DFT results

Formula  Space group  Functional  Remark  Result
K2MoO2S2 (potassium dithiomolybdate)  #15  r2SCAN+rVV10  -  total (electronic + ionic) dielectric constant 6.2
Ca3Cu2O4Br2  I4/mmm  DFT (r2SCAN)  -  optical transmission window width above the lowest-energy plasmon 0.00 eV; width of the energy window where the principal components of Re ε differ in sign 1.10 eV; C* 14; CIELAB L* 36; CIE a* 13; b* 3
Ta2O3(C2O4)2  Cmmm  r2SCAN+D4  -  total (electronic + ionic) dielectric constant 16.1
CrSeCl  #216  r2SCAN+rVV10  -  ρ_calc 4.26 g/cm³; decomposition energy (negative if stable) 11 meV atom⁻¹; cohesive energy 3.76 eV per atom
CsPaF6  #148  hybrid DFT (HSE06)  -  computed electronic band gap 6.66 eV
MgHf2N3  P-3m1  DFT (PBEsol)  -  lowest principal resistivity ρ_min at 300 K (phonon scattering only) 28.78 micro-ohm cm; ratio of the resistivity along the least conductive direction to that along the most conductive 3.83; electron-phonon resistivity at 77 K in the Ziman approximation 5.06 micro-ohm cm; temperature coefficient of resistivity (TCR) due to electron-phonon scattering at 300 K 0.41 % per K; Drude relaxation time at 300 K 5.9 fs; Drude plasma frequency ω_p from PBEsol 4.66 eV
Na2GeTeO6  #163  DFT (r2SCAN)  -  ΔH_f -1.69 eV per atom
Mg2MnCrTe4  #5  r2SCAN+rVV10  the magnetic order is undecided  net magnetic moment μ 0.12 μB per atom
LuAgPo2  #156  hybrid DFT (HSE06)  -  ΔH_f -0.77 eV per atom
Li2WO4-IV  C2/c  DFT (r2SCAN)  -  ρ_calc 6.19 g/cm³; decomposition energy (negative if stable) 26 meV atom⁻¹; cohesive energy 5.61 eV per atom
GaSeCl  #58  r2SCAN+rVV10  -  mean effective mass m* of the heavier charge carrier 2.26 m₀; ratio of the larger to the smaller of the average electron and hole effective masses 7.01
Cs2Au  #62  DFT (PBE)  -  net magnetic moment μ 0.00 μB per atom